## α-RbAlF4 [P4/mbm], (100) surface, 10.4 Å film
DFT (r2SCAN) results
theoretical E_g^dir: 6.900 eV

## GeSiO4 [P21/c]
DFT-PBEsol results
theoretical E_g^dir: 2.447 eV

## Ga4AsSb3 [Cm], (010) surface, 6.4 Å film
DFT-PBEsol results
remark: doubtful: the gap is so narrow that the bands may be crossed or inverted
theoretical E_g^dir: 0.436 eV
observed: bulk GaAs0.25Sb0.75 (alloy, F-43m): band gap = 0.68 eV (polycrystal, 300 K, optical)

## MgBrI [P3m1, No. 156], atomically thin sheet, 3 layers
PBE+D3(BJ) results
theoretical E_g^dir: 3.319 eV